{"formula": "MnSnF4", "sg": "C2", "xc": "r2SCAN+U+rVV10", "CBM effective mass [mₑ]": 1.20}
{"formula": "Ba3BN3", "sg": "P4/mmm", "xc": "DFT (r2SCAN)", "CBM effective mass [mₑ]": 0.45}
{"formula": "Ca3Cd(CO3)4", "sg": "R32", "xc": "DFT (r2SCAN)", "CBM effective mass [mₑ]": 0.87}
{"formula": "orthorhombic Sn₂SrSe₃", "sg": "Immm, no. 71", "xc": "r2SCAN+rVV10", "CBM effective mass [mₑ]": 0.17}
{"formula": "monoclinic PtBa₆S₅", "sg": "C2/m, no. 12", "xc": "r2SCAN+rVV10", "CBM effective mass [mₑ]": 1.90}
{"formula": "BaYCuS3", "sg": "P21/m", "xc": "DFT (r2SCAN)", "CBM effective mass [mₑ]": 0.57}
{"formula": "monoclinic CrLiNa₃SbO₆", "sg": "C2, no. 5", "xc": "r2SCAN+U", "CBM effective mass [mₑ]": 0.55}
{"formula": "CsLiMgPo2", "sg": "I-4m2", "xc": "r2SCAN+rVV10", "CBM effective mass [mₑ]": 0.17}
{"formula": "orthorhombic CrSrKO₄", "sg": "Pnma, no. 62", "xc": "r2SCAN+U", "CBM effective mass [mₑ]": 4.90}
{"formula": "C14H14N2O6Sn", "sg": "C2/c", "xc": "r2SCAN+rVV10", "CBM effective mass [mₑ]": 29.00}
{"formula": "monoclinic Li₂ZnGeO₄ (lithium zinc germanate)", "sg": "Pc, no. 7", "xc": "DFT (r2SCAN)", "CBM effective mass [mₑ]": 0.44}
{"formula": "orthorhombic ScSeCl", "sg": "Pmmn, no. 59", "xc": "r2SCAN+rVV10", "CBM effective mass [mₑ]": 1.50}
{"formula": "monoclinic SeI₃", "sg": "C2/m, no. 12", "xc": "r2SCAN+rVV10", "CBM effective mass [mₑ]": 0.95}
{"formula": "tetragonal HfOS (hafnium oxysulfide)", "sg": "P4/nmm, no. 129", "xc": "DFT (r2SCAN)", "CBM effective mass [mₑ]": 0.40}
{"formula": "chalcopyrite zinc germanium arsenide", "xc": "DFT (r2SCAN)", "CBM effective mass [mₑ]": 0.05}
{"formula": "SrSO4", "sg": "Pnma", "xc": "DFT (r2SCAN)", "CBM effective mass [mₑ]": 0.50}
{"formula": "monoclinic GaAs₃O₉", "sg": "Cc, no. 9", "xc": "DFT (r2SCAN)", "CBM effective mass [mₑ]": 0.49}
{"formula": "monoclinic NpPbNa₂S₄", "sg": "P2/m, no. 10", "xc": "DFT (r2SCAN)", "CBM effective mass [mₑ]": 12.00}
{"formula": "Li3CrH6", "sg": "R-3c", "xc": "DFT (r2SCAN)", "CBM effective mass [mₑ]": 2.00}
{"formula": "YAlS3", "sg": "Ama2", "xc": "r2SCAN+rVV10", "CBM effective mass [mₑ]": 0.73}
{"formula": "monoclinic AcYNa₂Se₄", "sg": "P2/m, no. 10", "xc": "r2SCAN+rVV10", "CBM effective mass [mₑ]": 0.57}
{"formula": "rhombohedral ZnRb₄F₆", "sg": "R-3c, no. 167", "xc": "DFT (r2SCAN)", "CBM effective mass [mₑ]": 0.51}
{"formula": "orthorhombic ZrAg₂K₂Se₄", "sg": "C222, no. 21", "xc": "r2SCAN+rVV10", "CBM effective mass [mₑ]": 0.44}
{"formula": "NaLi2CuF6", "sg": "R3", "xc": "DFT (r2SCAN)", "CBM effective mass [mₑ]": 22.00}
{"formula": "Pb2Pd(SeO3)2Cl2", "sg": "P21/c", "xc": "DFT (r2SCAN)", "CBM effective mass [mₑ]": 2.10}
{"formula": "K4Er3ScO8", "sg": "R-3m", "xc": "DFT (r2SCAN)", "CBM effective mass [mₑ]": 0.82}
{"formula": "monoclinic VBiPbO₅", "sg": "C2/m, no. 12", "xc": "DFT (r2SCAN)", "CBM effective mass [mₑ]": 1.30}
{"formula": "monoclinic CrSbSe₃ (chromium antimony triselenide)", "sg": "P2₁/m, no. 11", "xc": "r2SCAN+rVV10", "CBM effective mass [mₑ]": 0.58}
{"formula": "orthorhombic ordered Rb₀.₅Li₀.₅LaO₂", "sg": "Cmcm, no. 63", "xc": "DFT (r2SCAN)", "CBM effective mass [mₑ]": 1.00}
{"formula": "rhombohedral LiNa₂SbCl₆", "sg": "R3, no. 146", "xc": "r2SCAN+rVV10", "CBM effective mass [mₑ]": 2.30}
{"formula": "monoclinic SmK₂P₂S₇", "sg": "C2, no. 5", "xc": "r2SCAN+rVV10", "CBM effective mass [mₑ]": 1.40}
{"formula": "monoclinic UCe₂Tl₃Se₆", "sg": "C2/m, no. 12", "xc": "r2SCAN+rVV10", "CBM effective mass [mₑ]": 13.00}